Computed values

clean TiN(100), Mo(CO)6 adsorbed on a full inhibitor layer of benzotriazole (bound by benzotriazole → C6H4N3* + ½ H2; 5.0 per nm²), 1.78 nm² cell; r²SCAN+rVV10 (remark: not checked against measurements); molecular adsorption energy (negative if bound): -0.39 eV
amorphous HfO2 surface bearing 6.7 OH groups per nm², reaction O-H* + InMe3 → O-InMe2* + CH4 (InMe3 = trimethylindium) at a full inhibitor layer of butanethiol (bound by BuSH + OH* → C4H9S* + H2O; 3.3 per nm²), 1.19 nm² cell, gas at 10 Pa; transition-state theory on ωB97M-V//r²SCAN+rVV10 (remark: not checked against measurements; one patch of a glass that a learned potential made; with estimated vibrations); Arrhenius activation energy of the reaction from the adsorbed state (250 °C): 0.86 eV; log10 of the rate constant of the reaction from the adsorbed state in s⁻¹ (250 °C): 4.9; log10 of the reverse rate constant in s⁻¹ (250 °C): -8.7; Arrhenius activation energy of desorption of the gaseous product (250 °C): 0.05 eV; log10 of the rate constant of desorption of the gaseous product in s⁻¹ (250 °C): 12.4; log10 of the reaction probability per collision (250 °C): -5.2
clean distorted cubic-phase TaN(100), reaction Ru(dmbd)(CO)3 → C9H9O3Ru* + H* (by C-H scission, with the H going to the surface's N; Ru(dmbd)(CO)3 = tricarbonyl(2,3-dimethylbutadiene)ruthenium), 1.54 nm² cell; optB88-vdW//r²SCAN+rVV10 (remark: r2SCAN+rVV10 missed its lab check on barriers; a structure isn't fully relaxed; its electronic state is in doubt; the ideal slab's distortion is peculiar to this cell); transition-state energy (relative to the separated reactants): -1.14 eV
amorphous Al2O3 surface bearing 7.2 OH groups per nm², reaction O-H* + Si3H8 → O-SiH2(SiH3)* + SiH4, 1.11 nm² cell; r²SCAN+rVV10 (remark: one patch of a glass that a learned potential made; other bonds change too; the slab has a lower form); zero-point correction to the transition-state energy (relative to the separated reactants): 0.03 eV